Simulation summary

amorphous-phase InGaZnO4, O atom (bonded to 1 In, 1 Ga and 1 Zn; 2.74 Å from the defect) at interstitial H (charge -1; as a hydroxyl; nearest metals Ga at 2.4 Å, In at 2.6 Å, Ga at 2.7 Å, Zn at 2.8 Å and In at 3.3 Å) by r2SCAN (remark: not checked against measurements; a learned potential made the glass; it may ionize in a larger cell; metals trap two of the electrons, and in HSE06 such forms are almost never as stable as charge +1; without the cell's charged background, about 0.2 eV higher per unit of positive charge; with the core hole its sign may differ) -> initial-state O 1s core-level binding energy shift relative to the O average in the defect-free film -0.46 eV, defect-induced initial-state shift in the O 1s binding energy of the same atom -0.22 eV
β-Si3N4(0001) with 6.0 × 10^14 cm⁻² NH2 and 6.0 × 10^14 cm⁻² NH, etch step (*N)2(*NH)SiF + H2O(g) → (*N)2SiF(OH)···*NH2 (H2O adding across the Si-N back bond (to *NH)), surface area of 1.50 nm² per cell by r²SCAN+rVV10 -> r(Si–O) for the newly formed bond, product 1.73 Å, r(N–H) for the newly formed bond, product 1.02 Å
gaseous Mo(NH2)⁺, cation of: amidomolybdenum by ωB97M-V//ωB97X-D3(BJ) -> spin multiplicity of the ground state 5
Ru(0001)-(2×2) with 0.25 ML of O in hcp sites, C atom (bonded to 2 C, and to 2 Ru of the surface; one of 2 alike) of intact adsorbed 3-hexyne, at a coverage of 0.99/nm² by RPBE ΔSCF on r²SCAN+rVV10 geometries (remark: not checked against measurements) -> core-level C 1s binding-energy shift (relative to C bonded to 2 C in gaseous hexyne, after adding the adsorbate-free surface's work function) -1.07 eV
B incorporated on the Si sublattice at the CoSi2/3C-SiC coincidence interface (both crystals (111)-oriented and Si-terminated), 1 solute per 1.10 nm², 9:13 surface unit cell match, twist angle 13.9°, SiC strain 1.5% and 1.5% by r2SCAN (remark: this method missed its lab check; an idealized interface, with no sites tried inside the SiC; includes a transfer of charge that parted faces wouldn't have) -> free-surface minus interface segregation energy per solute atom (Rice-Wang, negative = embrittling), with the solute on the SiC fracture surface 0.84 eV, shift in the work of separation per unit interface area due to segregation, for cleavage leaving the solute on SiC 0.12 J/m2
gas-phase reaction Ni(acac)2 + NH3 → Ni(NH2)(acac) + Hacac, acac: acetylacetonato by CCSD(T)//PBE0-D3(BJ) (remark: not checked against measurements; a ground state's spin is unsure) -> enthalpy change of the reaction at 298 K 145.2 kJ mol⁻¹
SiO2/Si3N4 (model 2), Si atom (bonded to 3 N at 1.79 to 1.97 Å; 0.0 Å from the defect's centre; 2.5 Å into the amorphous Si3N4 from the interface) at a Si dangling bond (backed by three N) (charge -1; 2.5 Å into the amorphous Si3N4 from the interface) in a stack by HSE06 (remark: one small model of the interface) -> ground-state intrinsic atomic orbital charge q_IAO of Si 0.60 e
reaction Rh(cod)(Cp)* → Rh(cyclo[CCH2CH2CHCHCH2CH2CH])(Cp)* + H* on Rh(211), cod: 1,5-cyclooctadiene by rev-vdW-DF2 (remark: this method puts whole depositions too far uphill) -> ΔrE for separately adsorbed species -1.56 eV
zinc-blende carborundum, substitutional Ga impurity at the C site (Ga(C)), defect density 1e20 cm-3, +2 charge state, 3 unpaired spins, electron-phonon scattering not included by HSE06 (partly with r²SCAN force constants) + T-matrix and Boltzmann transport (remark: the same calculation in r2SCAN missed its lab check on dopants that give free carriers; leaves out scattering by the defect's spin or reorientation; from a small supercell, whose images affect the defect strongly) -> average defect scattering rate of 2 THz phonons from mass contrast alone 0.32 ns⁻¹, average defect scattering rate of 3 THz phonons from mass contrast alone 2.1 ns⁻¹, average defect scattering rate of 4 THz phonons from mass contrast alone 9.7 ns⁻¹, average defect scattering rate of 6 THz phonons from mass contrast alone 160 ns⁻¹, average defect scattering rate of 8 THz phonons from mass contrast alone 120 ns⁻¹, average defect scattering rate of 12 THz phonons from mass contrast alone 55 ns⁻¹
Mo in Im-3m, randomly placed Si atoms on Mo sites, 6.0 per 100 lattice sites by r²SCAN on PBEsol geometries -> g(EF), electronic density of states per atom at the Fermi level 0.52 states/(eV atom)
SiCl3OCH(CH2N(CH3)2)(CH3)/Si-terminated NiSi2(111) by rev-vdW-DF2 -> ΔZPE of adsorption 0.06 eV, Bader charge on the adsorbate (net) -0.03 e, adsorption-induced work function shift Δφ for a surface area of 1.54 nm² per adsorbate -0.67 eV, harmonic ν_max of the adsorbate 3037 cm^-1
S substituting for Cu at the coincidence interface of Al-terminated θ-CuAl2(001) with TiN(001), 1 solute per 0.72 nm², 1:4 surface unit cell match, twist angle 0°, TiN strain 0.3% and 0.3% by RPBE (remark: not checked against measurements; an idealized interface, with no sites tried inside the TiN; the solute relaxes over 1 Å off that site) -> min E_seg vs. substitutional solute in bulk CuAl2 (E_seg < 0: segregation favored) -0.65 eV
amorphous In-Ga oxide (In:Ga = 1:2), O atom (bonded to 1 In and 2 Ga; 2.71 Å from the defect) at an O vacancy holding one H (charge +1; as H on metal; the missing O was bonded to 4 Ga; nearest metals Ga at 1.8 Å, Ga at 2.0 Å, Ga at 2.2 Å, Ga at 2.2 Å and Ga at 3.3 Å) by r2SCAN (remark: not checked against measurements; a learned potential made the glass; without the cell's charged background, about 0.2 eV higher per unit of positive charge; with the core hole its sign may differ) -> initial-state O 1s core-level binding energy shift relative to the O average in the defect-free film 0.22 eV, defect-induced initial-state shift in the O 1s binding energy of the same atom -0.16 eV
titanium-doped HfO2 in the polar Pca2_1 phase, Ti on 12.5% of cation sites, ε_biax = -2%, (001) film, one Hf28Ti4O64 SQS, monodomain, axes: 1 long, 3 along P (P = 0 in fluorite) by LDA (remark: not checked against measurements) -> piezoelectric strain coefficient d33,f of a clamped thin film, normal to the film plane -1.82 pm/V
a-In-Ga-O (cation ratio In:Ga = 2:1), O atom (of those within 4 Å) whose 1s level changes most at interstitial H (charge -1) by r2SCAN (remark: such values missed their lab check; a learned potential made the glass; some sites include a lasting rearrangement of the glass; most sites probably have a lower form) -> mean magnitude of the ¹⁷O quadrupolar coupling constant C_Q over 8 sites 4.28 MHz, minimum absolute nuclear quadrupole coupling constant C_Q of oxygen-17 among 8 sites 2.39 MHz, maximum magnitude of the ¹⁷O quadrupolar coupling constant C_Q over 8 sites 5.95 MHz, standard deviation (1σ) of the magnitude of the ¹⁷O quadrupolar coupling constant C_Q over 8 sites 1.11 MHz
Mg/F co-substituted anatase TiO2 with 1 Mg on the Ti sublattice and 2 F on the O sublattice per 8 f.u., configuration: lowest energy found, stress: zero, space group: Cm, axes: ideal anatase with a ≤ b by PBEsol on r²SCAN+rVV10 geometries (remark: not checked against measurements) -> average Born effective charge of Ti along the a axis 6.25 e, site-averaged b-axis Born effective charge of titanium 5.67 e, ⟨Z*cc⟩ of Ti 5.32 e, average Born effective charge of Mg along the a axis 2.30 e, site-averaged b-axis Born effective charge of magnesium 2.57 e, ⟨Z*cc⟩ of Mg 2.47 e